DFT results

chromium(II,III) oxide (I4_1/amd), T/K = 600; r2SCAN+U; κ_lat (a axis) 8.2 W m-1 K-1; κ_L along b 8.2 W m-1 K-1; κ_ph ∥ c 7.2 W m-1 K-1
TaPd (P4/nmm), T/K = 600; r²SCAN (remark: metallic, and in good metals electrons carry most of the heat; by r2SCAN, their part is 50 W/(m K) at 300 K; the lattice part leaves out scattering by electrons, so may be too high); phonon thermal conductivity 7.7 W m-1 K-1; isotopically pure lattice thermal conductivity 7.7 W m-1 K-1; lattice thermal conductivity at a grain size of 100 nm 6.4 W m-1 K-1; lattice heat diffusivity 3.1 mm²/s; C_V/V 2.50 MJ/(m³ K); heat-capacity-weighted relative anharmonic linewidth (% of phonon frequency) 1.4
Mg2Ni2Ta2O9 (P-3c1), T/K = 300; r2SCAN+U; κ_lat (a axis) 7.9 W m-1 K-1; κ_L along b 7.9 W m-1 K-1; κ_ph ∥ c 8.4 W m-1 K-1
SmCrS3 (Pnma), T/K = 600; r²SCAN; phonon thermal conductivity 2.2 W m-1 K-1; isotopically pure lattice thermal conductivity 2.3 W m-1 K-1; lattice thermal conductivity at a grain size of 100 nm 1.8 W m-1 K-1; lattice heat diffusivity 1.0 mm²/s; C_V/V 2.15 MJ/(m³ K); heat-capacity-weighted relative anharmonic linewidth (% of phonon frequency) 2.6
Sr3MgIrO6 (R-3c), T/K = 300; r²SCAN; phonon thermal conductivity 3.9 W m-1 K-1; isotopically pure lattice thermal conductivity 3.9 W m-1 K-1; lattice thermal conductivity at a grain size of 100 nm 3.1 W m-1 K-1; lattice heat diffusivity 1.5 mm²/s; C_V/V 2.55 MJ/(m³ K); heat-capacity-weighted relative anharmonic linewidth (% of phonon frequency) 3.0
Y4OsBr4 (C2/c), T/K = 600; r2SCAN+rVV10; κ_lat (a axis) 0.67 W m-1 K-1; κ_L along b 0.67 W m-1 K-1; κ_ph ∥ c 1.4 W m-1 K-1
PbTe2 (Pa-3), T/K = 300; r2SCAN+rVV10; phonon thermal conductivity 0.39 W m-1 K-1; isotopically pure lattice thermal conductivity 0.39 W m-1 K-1; lattice thermal conductivity at a grain size of 100 nm 0.37 W m-1 K-1; lattice heat diffusivity 0.36 mm²/s; C_V/V 1.08 MJ/(m³ K); heat-capacity-weighted relative anharmonic linewidth (% of phonon frequency) 8.0
magnesium nitride (P6_3/mmc), T/K = 600; r²SCAN; phonon thermal conductivity 5.7 W m-1 K-1; isotopically pure lattice thermal conductivity 5.7 W m-1 K-1; lattice thermal conductivity at a grain size of 100 nm 4.8 W m-1 K-1; lattice heat diffusivity 1.9 mm²/s; C_V/V 3.05 MJ/(m³ K); heat-capacity-weighted relative anharmonic linewidth (% of phonon frequency) 5.5
Cd2GeP4 (Pnma), T/K = 300; r²SCAN; phonon thermal conductivity 4.7 W m-1 K-1; isotopically pure lattice thermal conductivity 4.8 W m-1 K-1; lattice thermal conductivity at a grain size of 100 nm 2.4 W m-1 K-1; lattice heat diffusivity 2.8 mm²/s; C_V/V 1.68 MJ/(m³ K); heat-capacity-weighted relative anharmonic linewidth (% of phonon frequency) 1.2
wolframite-type magnesium tungstate (P2/c), T/K = 600; r²SCAN; κ_lat (a axis) 3.6 W m-1 K-1; κ_L along b 2.7 W m-1 K-1; κ_ph ∥ c 5.0 W m-1 K-1
LiYSiO4 (P2_1/c), T/K = 600; r²SCAN; phonon thermal conductivity 3.5 W m-1 K-1; isotopically pure lattice thermal conductivity 3.5 W m-1 K-1; lattice thermal conductivity at a grain size of 100 nm 2.9 W m-1 K-1; lattice heat diffusivity 1.1 mm²/s; C_V/V 3.12 MJ/(m³ K); heat-capacity-weighted relative anharmonic linewidth (% of phonon frequency) 4.2
BaGa2SiSe6 (P1), T/K = 600; r2SCAN+rVV10; κ_lat (a axis) 0.49 W m-1 K-1; κ_L along b 0.53 W m-1 K-1; κ_ph ∥ c 0.49 W m-1 K-1
indium antimonate (P2_1/c), T/K = 600; r²SCAN; κ_lat (a axis) 9.2 W m-1 K-1; κ_L along b 8.7 W m-1 K-1; κ_ph ∥ c 10 W m-1 K-1
BaDy2MnO5 (Pnma), T/K = 600; r2SCAN+U; κ_lat (a axis) 1.8 W m-1 K-1; κ_L along b 2.2 W m-1 K-1; κ_ph ∥ c 1.8 W m-1 K-1
NaTiO(AsO4) (P2_1/c), T/K = 300; r²SCAN; phonon thermal conductivity 2.8 W m-1 K-1; isotopically pure lattice thermal conductivity 2.8 W m-1 K-1; lattice thermal conductivity at a grain size of 100 nm 2.4 W m-1 K-1; lattice heat diffusivity 1.1 mm²/s; C_V/V 2.55 MJ/(m³ K); heat-capacity-weighted relative anharmonic linewidth (% of phonon frequency) 3.6
SrNiPuO6 (C2/c), at 600 K; r2SCAN+U; κ_lat (a axis) 2.7 W m-1 K-1; κ_L along b 2.7 W m-1 K-1; κ_ph ∥ c 1.7 W m-1 K-1
ordered AlAs0.5P0.5 (P-4m2), T/K = 600; r²SCAN; phonon thermal conductivity 27 W m-1 K-1; isotopically pure lattice thermal conductivity 27 W m-1 K-1; lattice thermal conductivity at a grain size of 100 nm 12 W m-1 K-1; lattice heat diffusivity 15 mm²/s; C_V/V 1.83 MJ/(m³ K); heat-capacity-weighted relative anharmonic linewidth (% of phonon frequency) 0.86
KSmP4O12 (C2/c), T/K = 300; r²SCAN; κ_lat (a axis) 1.3 W m-1 K-1; κ_L along b 1.1 W m-1 K-1; κ_ph ∥ c 1.1 W m-1 K-1
SbAsP2 (Cm), at 300 K; r2SCAN+rVV10; phonon thermal conductivity 10 W m-1 K-1; isotopically pure lattice thermal conductivity 10 W m-1 K-1; lattice thermal conductivity at a grain size of 100 nm 6.0 W m-1 K-1; lattice heat diffusivity 6.4 mm²/s; C_V/V 1.61 MJ/(m³ K); heat-capacity-weighted relative anharmonic linewidth (% of phonon frequency) 0.66
CuAs2O6 (C2/m), at 600 K; r²SCAN; κ_lat (a axis) 8.6 W m-1 K-1; κ_L along b 8.2 W m-1 K-1; κ_ph ∥ c 4.4 W m-1 K-1
Sr3LaNb3O12 (R3), T/K = 300; r²SCAN; κ_lat (a axis) 2.4 W m-1 K-1; κ_L along b 2.4 W m-1 K-1; κ_ph ∥ c 1.8 W m-1 K-1
melilite-type La2Be2GeO7, T/K = 600; r²SCAN; phonon thermal conductivity 3.5 W m-1 K-1; isotopically pure lattice thermal conductivity 3.6 W m-1 K-1; lattice thermal conductivity at a grain size of 100 nm 2.6 W m-1 K-1; lattice heat diffusivity 1.2 mm²/s; C_V/V 3.06 MJ/(m³ K); heat-capacity-weighted relative anharmonic linewidth (% of phonon frequency) 4.5
half-Heusler NbCoGe, T/K = 600; r²SCAN; phonon thermal conductivity 18 W m-1 K-1; isotopically pure lattice thermal conductivity 19 W m-1 K-1; lattice thermal conductivity at a grain size of 100 nm 13 W m-1 K-1; lattice heat diffusivity 6.8 mm²/s; C_V/V 2.66 MJ/(m³ K); heat-capacity-weighted relative anharmonic linewidth (% of phonon frequency) 0.74
BP (R-3m), at 600 K; r²SCAN; κ_lat (a axis) 150 W m-1 K-1; κ_L along b 150 W m-1 K-1; κ_ph ∥ c 120 W m-1 K-1